Computed values

compound & case & theory & remark & result \\
\hline
reactant complex of the gas-phase reaction Ru(C2H5)Cp(CO)2 + Si(CH3)(OSiH3)3 → Ru(CH3)Cp(CO)2 + Si(OSiH3)3(CH2CH3) & singlet; second reactant: a molecular model of a methyl; surface modeled: a low-k organosilicate & ωB97X-D3(BJ) & - & r_Si–C (bond formed during the reaction) 4.25 angstrom; Mayer bond order of the Si–C bond formed in the reaction 0.00 \\
first intermediate in the aqueous cleavage of the Si-C bond of SiF3-CH2Si(OH)3 (a cluster model of SiC or SiCO) by F⁻ & 3 further explicit waters, etchant at 1 mol/L, associative path; at this point: adduct & B3LYP-D4/C-PCM & - & d(Si–C) for the bond to the leaving group 1.875 angstrom; new Si–O bond length 1.691 angstrom; angle between the newly formed bond and the leaving-group bond 126 degrees \\
transition state of the gas-phase ligand exchange Ru(CH2CHCH2)2(cod) + Si2H6 → RuH(CH2CHCH2)(cod) + CH2CHCH2SiH2SiH3 & singlet path; cod: 1,5-cyclooctadiene & ωB97X-D3(BJ) & - & length of the developing silicon–carbon bond 2.13 angstrom; Si–C Mayer bond order (forming bond) 0.62 \\
first transition state in the aqueous cleavage of the Si-C bond of Si(OH)2-CH2 in the ring Si(OH)2CH2(SiH2CH2)2 (a cluster model of SiC or SiCO) by HF2⁻ & 3 further explicit waters, etchant at 1 mol/L, associative path; at this point: Si-F forms & B3LYP-D4/C-PCM & - & d(Si–C) for the bond to the leaving group 1.864 angstrom; magnitude of the imaginary wavenumber 128 cm^-1; r(Si–F, forming) 2.336 angstrom; angle between the forming bond and the leaving-group bond 81 degrees \\
second transition state in the aqueous cleavage of the Si-C bond of Si(OH)3-CH2F (a cluster model of a low-k film, as made or after a plasma) by water & 3 further explicit waters, in pure water, associative path; at this point: Si-C breaks and 2 H transfers & B3LYP-D4/C-PCM & - & d(Si–C) for the bond to the leaving group 2.768 angstrom; magnitude of the imaginary wavenumber 349 cm^-1 \\
the transition state of the gas-phase protolysis Si(CH3)(OH)3 + H2O → Si(OH)4 + CH4 & singlet path & ωB97X-D3(BJ) & - & breaking Si–C bond length 2.13 angstrom; MBO(Si–C) for the breaking bond 0.62; breaking H–O bond length 1.27 angstrom; MBO(H–O) for the breaking bond 0.38; length of the developing silicon–oxygen bond 1.88 angstrom; Si–O Mayer bond order (forming bond) 0.75 \\
second transition state in the aqueous cleavage of the Si-C bond of Si(OH)2F-CH2SiH3 (a cluster model of SiC or SiCO) by OH⁻ with N(CH3)4⁺ & 3 further explicit waters, etchant at 1 mol/L, its parts already together, associative path; at this point: Si-C breaks and H transfer & B3LYP-D4/C-PCM & - & d(Si–C) for the bond to the leaving group 2.854 angstrom; magnitude of the imaginary wavenumber 299 cm^-1 \\
the reactant complex of the gas-phase reaction Ru(cyclo[CHCHCHCHN])(EtCp) + Si(NH2)4 → Ru(cyclo[CHCHCHCHN])(NH2) + Si(NH2)3(cyclo[C(CH2CH3)CHCHCHCH]) & singlet; second reactant: a molecular model of an amino group; surface modeled: silicon nitride & ωB97X-D3(BJ) & - & r_Si–C (bond formed during the reaction) 5.44 angstrom; Mayer bond order of the Si–C bond formed in the reaction 0.00 \\
second transition state in the aqueous cleavage of the Si-C bond of Si(OH)$_3$-CH$_3$ (a low-k organosilicate cluster model) by HF$_2$⁻ & 6 further explicit waters, etchant at 1 mol/L, associative path; at this point: Si-C breaks and H transfer & B3LYP-D4/C-PCM & - & d(Si–C) for the bond to the leaving group 2.173 angstrom; magnitude of the imaginary wavenumber 1107 cm^-1 \\
product complex of the gas-phase reaction Ru(EtCp)(dmpd) + SiH(NH2)3 → RuH(EtCp) + Si(NH2)3(CH(C(CH2)(CH3))2) & singlet; second reactant: a molecular model of a hydride on nitride; surface modeled: silicon nitride; dmpd: 2,4-dimethylpentadienyl & ωB97X-D3(BJ) & - & r_Si–C (bond formed during the reaction) 1.88 angstrom; Mayer bond order of the Si–C bond formed in the reaction 0.95 \\
SiH(CH$_3$)$_3$ + GeH$_2$ → CH$_3$GeH$_2$SiH(CH$_3$)CH$_3$ (insertion, gas phase) & - & ωB97X-D3(BJ) & - & internuclear distance R(Si-C) of the ruptured bond in the reaction product 3.55 angstrom; Mayer bond order between the formerly bonded Si and C atoms in the product 0.00; Si–Ge internuclear separation for the product's new bond 2.37 angstrom; Mayer bond order (MBO) of the newly formed Si–Ge bond in the product 0.95; Ge–C internuclear separation for the product's new bond 1.96 angstrom; Mayer bond order (MBO) of the newly formed Ge–C bond in the product 1.06 \\
transition state of the gas-phase reaction Hf(CH3)2Cp2 + Si(OH)3(Si(OH)3) → Hf(Si(OH)3)(CH3)Cp2 + Si(OH)3(CH3) & singlet path, step 2 of 2; second reactant: a molecular model of an oxygen vacancy, which is an Si-Si bond; surface modeled: silica & ωB97X-D3(BJ) & another of the model's groups binds in the highest saddle, which may lie too low & r_Si–C (bond formed during the reaction) 1.88 angstrom; Mayer bond order of the Si–C bond formed in the reaction 1.13 \\